* rhombohedral Al2CuNi2 (R3m): PET-OMat-S (machine-learned potential) G_VRH 53.99 GPa, E_VRH 142.8 GPa, single-crystal elastic constant C11 199.5 GPa, single-crystal elastic constant C12 97.21 GPa, single-crystal elastic constant C13 82.09 GPa, single-crystal elastic constant C33 292.5 GPa
* Ti3Ni (P4/mmm): r²SCAN unit cell dimension a 2.983 Å, length of lattice vector c 6.794 Å, crystal density 5.558 g/cm³, mean nearest-neighbour (NN) spacing 2.655 Å, mean bond length at the Ni site for 12-fold coordination 2.726 Å
* γ-Cl2Pd (P21/c), 2D form, N = 4 layers: r²SCAN+rVV10 cleavage energy Ecl 0.30 J/m^2
* HfTe, (11-20) slab, thickness of about 7 Å, with substitution of the outermost Te by Se: optB86b-vdW E_vac − E_CBM 3.75 eV
* Heusler InPd2Sc, (1 1 0) facet, film 6.9 angstroms in thickness: WC density of states N(E) averaged over approximately EF ± 0.2 eV 0.661 states/eV per atom
* Zn12SiGe5O24 (P1): rigid-ion Morse (force field) (remark: doubtful: the cell isn't fully relaxed) G_VRH 33.09 GPa, E_VRH 91.35 GPa, maximum zone-centre phonon frequency ω_max of the modelled cell 890.2 cm⁻¹, mixing enthalpy with respect to R-3 Zn2SiO4 and R-3 Zn2GeO4 1.639 meV atom⁻¹, Hill-averaged Poisson ratio 0.380, longitudinal sound speed in the polycrystalline material 6.029 km/s
* Hf2Zr2WC5 (R3m), Mo substituting for Hf (site 2 of 2), 1 in 6: mBEEF (remark: doubtful: the cells may differ in a second way, such as a distortion that only some of them made, so their differences needn't come from the stated change) density of states N(E) averaged over approximately EF ± 0.4 eV 0.244 states/eV per atom
* lithium niobite (LiNbO2), Sb_Nb center, on 1 of 8 sublattice sites: HSE06 (remark: doubtful: it includes the strain energy of another functional's geometry) ΔE_sub 7.01 eV
* YMnCo4 (F-43m), Re substituting for Mn, 1 in 4: rev-vdW-DF2 (remark: doubtful: it includes the strain energy of another functional's geometry) ΔE_sub 1.06 eV
* MgCu5 (C2/m): PET-MAD-S 1.6 (machine-learned potential) mean atomic volume 12.5 A^3/atom
* monoclinic BaCoO8Te2 (C2/m): PBEsol+U net magnetization 0.25 μB/atom
* tetragonal BeMnSe2 (P-4m2): r²SCAN Debye temperature from elastic wave velocities 304.1 K
* hexagonal Ir3Rh3Ti2 (P-6m2), Ta_Ti center (site 2 of 2), on 1 of 6 sublattice sites: r²SCAN ΔE_sub 0.12 eV
* Co3Si2 (P-3m1), (0001) surface, 9.3 Å film: LDA density of states N(E) averaged over approximately EF ± 0.2 eV 0.786 states/eV per atom
* hexagonal InTi2 (P63/mmc), (11-20) facet, film 7.0 angstroms in thickness: HSE06 calculated E_gap 0.00 eV
* tetragonal InPd14Zr (P4/mmm), V_Pd^{×} center (site 5 of 5), 32-atom simulation cell: r²SCAN average outward relaxation of the first-neighbor shell around the defect -0.041 Å, maximum change in position of a host atom 0.068 Å